Q: What does r2SCAN give for RbCdBe2F8 (C2/m)?
A: The electron mass 7° off the [101] direction is 9.4 m_e.

Task: estimate the r2SCAN result for orthorhombic LiCeGe2 (Pnma).
Answer: bare Drude plasma energy 1.76 eV, lowest principal unscreened plasma frequency 1.36 eV, energy of the lowest-lying plasmon 14.46 eV, solar absorptivity of the opaque material 54 %, visible light transmittance of a 10 nm film 25 % and bandwidth of hyperbolic dispersion 0.00 eV

Q: What does r2SCAN give for tetragonal Ca2NiRh3Ge4 (P-4m2)?
A: The heat of formation is -0.7 eV atom⁻¹.

Task: estimate the r2SCAN+rVV10 result for tetragonal RbK2TaTe4 (I-42m).
Answer: me* in the ab plane 1.0 m_e and electron effective mass along c 0.80 m_e

Task: estimate the r2SCAN result for Ca2Au6Si (Fm-3m).
Answer: V/N 20 A^3/atom

Q: What does r2SCAN give for Pu2Pt4GaSi3 (P-4m2)?
A: The magnetic moment per atom is 0.0 Bohr magnetons per atom.

Q: What does HSE06 give for tetragonal FrLiSe (P4/nmm)?
A: The calculated electronic band gap is 2.9 eV.

Q: What does r2SCAN give for tetragonal Fe3Pt2 (I4/mmm)?
A: The iron 3d density of states at the Fermi energy per eV per iron atom is 0.63 and the platinum 5d density of states at the Fermi energy per eV per platinum atom is 0.18.

Task: estimate the r2SCAN result for monoclinic Ca3In2Ga4 (C2/m).
Answer: reflectivity at 450 nm 59 %, reflectivity at 550 nm 59 %, reflectivity at 633 nm 59 % and reflectivity at 650 nm 59 %

Task: estimate the r2SCAN result for tetragonal Ni2CuZn (P4/mmm).
Answer: plasma energy 4.68 eV, root-mean-square Fermi velocity 6.22 ×10⁵ m/s, resistivity–mean free path product (ρλ) 14.1 ×10⁻¹⁶ Ω m², minimum unscreened plasma frequency 4.64 eV, maximum plasma frequency 4.75 eV and figure of merit ρλ along the optimal transport axis 13.6 ×10⁻¹⁶ Ω m²

Q: What does r2SCAN give for spodiosite-type Ca2(AsO4)Cl?
A: The heat of formation is -2.6 eV atom⁻¹.

Task: estimate the r2SCAN result for hexagonal Hf3Cu4Ge2 (P-62m).
Answer: heat of formation -0.5 eV atom⁻¹

Q: What does r2SCAN give for Sc2ZnB2 (Cmmm)?
A: The mean Bader basin volume V_Bader of Sc is 10.6 Å³, the mean Bader basin volume V_Bader of Zn is 21.4 Å³ and the mean Bader basin volume V_Bader of B is 12.3 Å³.

Task: estimate the r2SCAN result for monoclinic La2PdRhO6 (C2/m).
Answer: principal component of the electric field gradient at the lanthanum site -14.8 ×10²¹ V/m², lanthanum electric field gradient (EFG) asymmetry parameter 0.99, size of the La NMR quadrupolar coupling CQ 73.5 MHz, max. NQR freq. (La) 14.1 MHz, principal component of the electric field gradient at the rhodium site -16.2 ×10²¹ V/m² and rhodium electric field gradient (EFG) asymmetry parameter 0.14

Q: What does HSE06 give for NH4FrF2 (Pnma)?
A: The calculated direct gap Eg^dir is 7.34 eV, the calculated SOC-corrected band gap is 7.00 eV and the calculated smallest direct gap including spin–orbit coupling (SOC) is 7.08 eV.

Task: estimate the r2SCAN+rVV10 result for Rb3K2InCl6 (C2/m).
Answer: average QTAIM charge of Rb 0.85 e, average QTAIM charge of K 0.85 e, average QTAIM charge of In 0.77 e and average QTAIM charge of Cl -0.84 e

Task: estimate the r2SCAN+rVV10 result for C20H13ClO2S (P-1).
Answer: carbon 2p occupation number per atom 2.8, barycentre of the filled part of the C 2p band referenced to the valence band edge Ev -5.04 eV, hydrogen 1s occupation number per atom 0.7, barycentre of the filled part of the H 1s band referenced to the valence band edge Ev -6.11 eV, oxygen 2p occupation number per atom 4.4 and barycentre of the filled part of the O 2p band referenced to the valence band edge Ev -4.35 eV

Task: estimate the r2SCAN result for hexagonal U2ScB6C3 (P6/mmm).
Answer: ε2 at 3 eV excluding the intraband (Drude) term 12 and ε2 at 5 eV excluding the intraband (Drude) term 7.9

Task: estimate the r2SCAN result for hexagonal Ca6InN5 (P6_3/mcm).
Answer: size of the In NMR quadrupolar coupling CQ 698 MHz and max. NQR freq. (In) 116 MHz

Q: What does r2SCAN+U give for Ca5Mn4O9 (Cm)?
A: The electron density-of-states effective mass is 0.41 m_e, the CB effective density of states at room temperature is 6.5e+18 cm⁻³, the energy of the next same-spin conduction band above the lowest conduction band is 0.27 eV, the hole effective mass mh* is 13 m_e, the mh* (DOS) is 11 m_e and the effective density of states for holes at room temperature is 9.3e+20 cm⁻³.

Q: What does r2SCAN give for orthorhombic Nb2WMo2 (Cmcm)?
A: The g(EF) is 0.52 per eV per atom.

Task: estimate the r2SCAN result for tetragonal ScZr2Fe3 (P4/mmm).
Answer: magnetic moment per atom 0.0 Bohr magnetons per atom

Task: estimate the r2SCAN result for rhombohedral Ti2Ir3Ga2 (R-3m).
Answer: real part of the dielectric function at 633 nm 13 and ε″(633 nm) 18

Task: estimate the r2SCAN result for BaRhPt2Ga4 (R-3m).
Answer: bulk elastic modulus 89 GPa

Task: estimate the r2SCAN result for tetragonal Cu2Au6Ga (P4_2/mnm).
Answer: plasma energy 6.48 eV, root-mean-square Fermi velocity 9.51 ×10⁵ m/s, resistivity–mean free path product (ρλ) 11.6 ×10⁻¹⁶ Ω m², minimum unscreened plasma frequency 6.06 eV, maximum plasma frequency 7.25 eV and figure of merit ρλ along the optimal transport axis 9.53 ×10⁻¹⁶ Ω m²

Q: What does r2SCAN+rVV10 give for BaAl2S4 (P4/nbm)?
A: The bulk elastic modulus is 38 GPa.

Task: estimate the r2SCAN result for orthorhombic Sr2PdCuGa4 (Amm2).
Answer: palladium 4d occupation number per atom 9.3, band center ε_4d − EF of occupied Pd states -3.58 eV, copper 3d occupation number per atom 9.7, band center ε_3d − EF of occupied Cu states -3.49 eV, gallium 4s occupation number per atom 1.3 and band center ε_4s − EF of occupied Ga states -6.16 eV

Task: estimate the r2SCAN result for orthorhombic Ti4GeN2 (Cmcm).
Answer: bulk elastic modulus 201 GPa

Q: What does r2SCAN give for tetragonal ZnIn8 (I4/mmm)?
A: The heat of formation is 0.0 eV atom⁻¹.

Task: estimate the r2SCAN result for orthorhombic ScTi2Sn (Cmcm).
Answer: principal component of the electric field gradient at the scandium site -0.87 ×10²¹ V/m², scandium electric field gradient (EFG) asymmetry parameter 0.00, size of the Sc NMR quadrupolar coupling CQ 4.63 MHz, max. NQR freq. (Sc) 0.993 MHz, principal component of the electric field gradient at the tin site 0.90 ×10²¹ V/m² and tin electric field gradient (EFG) asymmetry parameter 0.76

Task: estimate the r2SCAN result for La2RuIrGe4 (Amm2).
Answer: reflectivity at 450 nm 39 %, reflectivity at 550 nm 45 %, reflectivity at 633 nm 50 % and reflectivity at 650 nm 51 %

Q: What does r2SCAN give for tetragonal Sc7Mg (I4mm)?
A: The nearest-neighbour spacing d(Sc–Sc) is 3.21 angstrom and the minimum Sc–Mg interatomic distance is 3.22 angstrom.